Computed values

Compound & Symmetry & Case & Theory & Result \\
\hline
Al$_{5}$InN$_{3}$P$_{3}$ & #156 & - & BLYP & DOS within ~0.4 eV of E$_{F}$ 0.093 states/eV per atom \\
Y$_{2}$PTe & #166 & As replacing P (As$_{P}$), 7.69% As-doped & HSE & DOS within ~0.4 eV of E$_{F}$ 0.303 states/eV per atom \\
Pb2TiNbO6 & P4/mmm & Zr substituting for Ti, 1 in 4 & HSE & DOS within ~0.4 eV of E$_{F}$ 0.246 states/eV per atom \\
VNi6In & P4/mmm & neutral Ni-on-V antisite, 32-atom cell & r²SCAN & DOS within ~0.4 eV of E$_{F}$ 0.768 states/eV per atom; spin polarization P close to the Fermi level -34.11 %; total spin magnetic moment of the cell 3.894 Bohr magnetons; max. atomic spin moment m$_{s}$ 0.937 Bohr magnetons \\